Simulation summary

Task: estimate the the Wannier-Mott model (on r2SCAN's masses and permittivity) result for BaS [Cmcm].
Answer: exciton binding energy in the hydrogenic Wannier model 0.146 eV and Wannier exciton Bohr radius a_X 10.0 Å

Task: estimate the time-dependent LDA result for LiCl [F-43m].
Answer: position of the main maximum of −Im(1/ε) in TD-DFT 15.6 eV

Task: estimate the DFT-r2SCAN result for rock-salt LiF.
Answer: bulk modulus B 78 GPa
In the lab, LiF (Fm-3m) shows a bulk modulus of 67.1 GPa.

Q: What does DFT-r2SCAN give for Cs2TlBiH2 [Imm2]?
A: The atomic volume is 33 Å³/atom.

Q: What does G0W0 with the Wannier-Mott model (from r2SCAN) give for LiCuO2 [P21/c]?
A: The energy of the lowest-lying direct excitonic state at the G₀W₀+BSE level is 1.68 eV.

Task: estimate the a calculation of effective masses (r2SCAN on HSE06's structure, without spin-orbit coupling) result for CaB2C2 [I4/mcm].
Answer: average effective mass of holes 0.53 m_e, m*_DOS,e 1.09 m_e, lightest principal electron mass 0.60 m_e, m*_e along the heaviest axis 0.65 m_e, energy separation to the next conduction band at the CBM 3.24 eV and density of states effective mass of holes m_dh 1.74 m_e

Task: estimate the DFT-r2SCAN result for RbSnCl2F [Cm].
Answer: volumetric mass density 3.44 g/cc, energy above the lowest-energy combination of other phases 34 meV atom⁻¹ and E_coh 3.46 eV atom⁻¹

Q: What does DFT-r2SCAN give for Cs2Te4O9 [R3m]?
A: The calculated electronic band gap is 0.5 eV.

Q: What does r2SCAN+rVV10 give for CsNa2As [Pmmn]?
A: The volumetric mass density is 3.18 g/cc and the E_coh is 2.04 eV atom⁻¹.

Task: estimate the r2SCAN+rVV10 result for BaAg2SiSe4 [I-42m].
Answer: atomic volume 26 Å³/atom

Q: What does DFT-r2SCAN give for BaSeO4 [I4_1/a] (temperature: 300)?
A: The lattice thermal conductivity along the most conductive direction at 300 K (BTE, r2SCAN) is 1.47 W/mK, the directionally averaged lattice thermal conductivity κ_l at 300 K for a monoisotopic composition (Peierls–Boltzmann equation, r2SCAN) is 1.36 W/mK, the fractional four-phonon contribution to the inverse lifetime of heat-carrying phonons at 300 K from Boltzmann transport theory at the r2SCAN level is 27 % and the cutoff MFP giving half of the total lattice thermal conductivity at 300 K by the BTE with the r2SCAN meta-GGA is 6.9 nm.

Q: What does r2SCAN+D4 give for LiCd2BrCl4 [R3m]?
A: The volumetric mass density is 3.76 g/cc and the energy above the lowest-energy combination of other phases is 35 meV atom⁻¹.

Q: What does DFT-r2SCAN give for B2 PdBe [Pm-3m]?
A: The net spin moment is 0.0 μB per atom.

Q: What does r2SCAN+rVV10 give for CsTa3Te3 [P6_3/m]?
A: The atomic volume is 31 Å³/atom.

Q: What does DFT-r2SCAN give for CaAlSi [I4_1md]?
A: The formation energy from the elements is -0.4 eV atom⁻¹.

Task: estimate the G0W0 from r2SCAN result for MoO3 [P6_3/m].
Answer: calculated difference between the direct and fundamental G0W0 band gaps without excitonic effects 0.14 eV